According to RPBE at r2SCAN's lattice, the H_i-C_Si complex in 4H-SiC (4H polytype, charge +1, Cs symmetry, local vibrational mode: the 3rd highest of 6) (remark: may lie within the host's longitudinal optical band) has a vibrational wavenumber in the harmonic approximation using a cell with 96 sites and a single k point of 997 1/cm.